DFT results

compound, symmetry, theory, remark, excess of the least direct gap over the band gap by DD-r2SCANH [eV]
KCuS, Pnma, DD-r2SCANH with spin-orbit coupling, -, 0.04
CsTlCaO3, Cmcm, DD-r2SCANH with spin-orbit coupling, -, 0.18
CuMgInTe3, Cm, DD-r2SCANH with spin-orbit coupling, -, 0.00
SrGa12O19 (strontium hexagallate), P63mc, DD-r2SCANH with spin-orbit coupling, -, 0.00
sulvanite Cu3NbTe4, P-43m, DD-r2SCANH with spin-orbit coupling, -, 0.55
monazite-type yttrium(III) phosphate, -, DD-r2SCANH with spin-orbit coupling, -, 0.01
SrMg2(AsO4)2, R-3, DD-r2SCANH with spin-orbit coupling, -, 0.06
GeTa2O6, C2/c, DD-r2SCANH with spin-orbit coupling, -, 0.04
Mg2Zr5O12, P-1, DD-r2SCANH with spin-orbit coupling, -, 0.02
o'-P2O5, Pnma, DD-r2SCANH, -, 0.00
Ca2ZrTiGe2O10, P-1, DD-r2SCANH with spin-orbit coupling, -, 0.13
MgGa2SnN4, Pmn21, DD-r2SCANH with spin-orbit coupling, -, 0.00
Mg2Ga2Se5, P-3m1, DD-r2SCANH with spin-orbit coupling, -, 0.00
TaSbO4, I41/amd, DD-r2SCANH with spin-orbit coupling, -, 0.59
GaAl2N3, Cm, DD-r2SCANH with spin-orbit coupling, -, 0.00
cadmium metagermanate ilmenite, R-3, DD-r2SCANH with spin-orbit coupling, -, 0.15
TaVO5, Pnma, DD-r2SCANH with spin-orbit coupling, -, 0.02
Al2CO, R-3m, DD-r2SCANH, -, 0.00
β-zinc molybdenum oxide, -, DD-r2SCANH with spin-orbit coupling, -, 0.02
InSb(P2O7)2, Pna21, DD-r2SCANH with spin-orbit coupling, -, 0.00
BiCdO2Cl, P21/m, DD-r2SCANH with spin-orbit coupling, -, 0.14
Ag2SO3 (silver(I) sulfite), P21/c, DD-r2SCANH with spin-orbit coupling, -, 0.04
GaAl3As4, P-43m, DD-r2SCANH with spin-orbit coupling, -, 0.17
AgZn2GaS4, I-42m, DD-r2SCANH with spin-orbit coupling, -, 0.00
zinc-blende beryllium polonide, -, DD-r2SCANH with spin-orbit coupling, -, 0.25
GaAlTe2, P-6m2, DD-r2SCANH with spin-orbit coupling, -, 0.67
AgBC4N4, P-43m, DD-r2SCANH with spin-orbit coupling, -, 0.09
OsAl3, P42/mnm, DD-r2SCANH with spin-orbit coupling, -, 0.56
CdSiAsP, I212121, DD-r2SCANH with spin-orbit coupling, -, 0.00
GaV3O9, C2/c, DD-r2SCANH with spin-orbit coupling, -, 0.04
2H-barium nickel trioxide, P63/mmc, DD-r2SCANH with spin-orbit coupling, -, 0.00
ErO(NO3), Aem2, DD-r2SCANH, 4f levels left out, 0.29